formula	case	method	remark	result
TiAl2/O-terminated diamond(001) Schottky junction	-	r²SCAN with HSE06 band edges	this method failed its lab check	electron barrier 3.14 eV; hole barrier 2.15 eV
cubic NiAl(111)/tetragonal HfSiS(001) junction	-	r²SCAN+rVV10	-	work of separation 1.59 J/m²; shortest distance across 2.10 Å; contact potential -0.31 eV
C_Si at the WSi2(110)/Si(111) interface	0.49×10¹⁴ cm⁻²	r²SCAN	an idealized interface; this method failed its lab check	shift of the electron barrier (doped less clean) 0.16 eV
Si0.5Ge0.5/Si(001) interface containing Cl interstitials	1.69×10¹⁴ cm⁻²	HSE06	the alloy is an ordered stand-in	segregation energy (from the interior of Si) -0.09 eV; segregation energy (from the interior of Si0.5Ge0.5) -0.02 eV; partition energy (inside Si0.5Ge0.5 less inside Si) -0.07 eV